Computed values

With HSE06, we obtain for SiO$_2$/GaN(1$\bar{1}$00) interface with a nearby nitrogen vacancy (1.8 Å into the GaN from interface 2, at a site bonded to 4 Ga) (remark: one site in one model; the defect moves or rebonds away from this site; a charge may be bound only by the small cell; this method missed its lab check) an effective electron correlation energy, U_eff, of the defect in charge state +2 of 1.12 eV and an effective electron correlation energy, U_eff, of the defect in charge state +1 of 3.76 eV.
Calculations on the gas-phase dissociative electron attachment e⁻ + Htfac → CF3C(OH)CHC(O)CH2⁻ (rearranged) + H (parent molecule: trifluoroacetylacetone (enol)) with ωB97M-V//ωB97X-D3(BJ) (remark: not checked against measurements) yield a thermochemical onset at 0 K of 1.12 eV.
Calculations on the gas-phase reaction Al(CH3)Br2 → AlBr2 + CH3 with CCSD(T)//PBE0-D3(BJ) (remark: not checked against measurements) yield a ΔH$_r$(T = 298 K) of 342.5 kJ mol⁻¹.
Calculations on an ordered monolayer of the carboxylic acid C12H24O2 (R-COOH → RCOO* + ½ H2, R = undecyl) on bare Mo(110) surface with BEEF-vdW on rev-vdW-DF2 geometries (remark: not checked against measurements; a small difference, which magnifies errors; at one density or more, a carboxylate has bent over, and binds through its carbon too) yield a reaction energy ΔE$_r$ per molecule inserted into the monolayer (from 3.58 to 4.09 molecules/nm², negative if downhill) of -1.3 eV and a reaction energy ΔE$_r$ per molecule inserted into the monolayer (from 4.09 to 4.77 molecules/nm², negative if downhill) of -2.5 eV.
With RPBE on rescaled r2SCAN geometries, we obtain for a freestanding 1.18 nm (111) film of cubic Al$_3$Sc (Pm$\bar{3}$m, #221) (5 atomic layers, with 3.5 N atoms/nm² adsorbed in an ordered layer on the top face) a DOS(E$_F$) normalised by the number of atoms in the conductor of 0.381 states/(eV atom).
Calculations on a C atom (bonded to 3 C and Ti; one of 5 alike) of gaseous trimethoxo(pentamethylcyclopentadienyl)titanium (Ti(C5Me5)(OMe)3) (isolated molecule) with r2SCAN+rVV10 yield a min. C-C bond distance of 1.42 angstrom, a largest bonded C–C distance of 1.49 angstrom and a d(C–Ti) of 2.36 angstrom.
With r2SCAN+rVV10, we obtain for HF/a-HfO$_2$ (coverage 2.5 nm⁻², clean starting surface) (1.20 nm² cell) (remark: a rebuilt layer, which a real surface needn't reach; one patch of a glass that a learned potential made) an average Bader charge on added H atoms coordinated to 1 O of 0.59 e and a r(H-O), average bond length for added H atoms bonded to 1 O of 0.963 angstrom.
Calculations on the gas-phase reaction TaCl5(OH2) → TaCl5 + H2O with ωB97M-V//PBE0-D3(BJ) (remark: not checked against measurements) yield an enthalpy of bond dissociation at 298 K of 72.8 kJ mol⁻¹, a Gibbs energy change on reaction at 298 K and 1 bar of 34 kJ mol⁻¹, a Gibbs energy change on reaction at 500 K and 1 bar of 9 kJ mol⁻¹ and a Gibbs energy change on reaction at 700 K and 1 bar of -16 kJ mol⁻¹.
Calculations on gaseous AlCl(OPh) (name: chloro(phenoxo)aluminium) with ωB97M-V//ωB97X-D3(BJ) (remark: not checked against measurements) yield an IE_ad of 7.32 eV.
Calculations on the aqueous cleavage of the Al-O bond of Al(OH)2(H2O)-OSi(OH)3 (a cluster model of a silicate of Al) by H2O2 (keeping its O-O bond) (3 further explicit waters, etchant at 1 mol/L, a path on which the metal first binds the new group) with r2SCAN-D4/SMD//B3LYP-D4 (remark: this method missed its lab check; the change with temperature is unreliable; the metal has fewer neighbors than in many solids, so may react far more easily than its film; the metal may hold too few waters; ωB97M-V's barriers on metals are below measured ones; forms with a further bridge, which can be much lower, were left out) yield a base-10 logarithm of the per-bond Eyring rate in s⁻¹ at 80 °C and an etchant concentration of 1 mol L⁻¹ of 4.0.
Calculations on interstitial O in Ti2N (P42/mnm) (under 1 bar each of H2O and H2, if no compound forms) with RPBE on rescaled r2SCAN geometries (remark: not checked against measurements; beyond the dilute limit, so only a formal value) yield a log₁₀ c$_{eq}$ (dissolved O atoms per host atom, T = 100 °C) of 15.1, a log₁₀ c$_{eq}$ (dissolved O atoms per host atom, T = 400 °C) of 7.4 and a log₁₀ c$_{eq}$ (dissolved O atoms per host atom, T = 800 °C) of 4.0.
Calculations on the B-H pair (B$_{\mathrm{Si}}$–H$_{\mathrm{i}}$) in Si (charge 0, C3v symmetry) with HSE06 at r2SCAN's lattice yield a H-B bond distance at the defect in the 64-site cell with one k-point of 1.331 angstrom.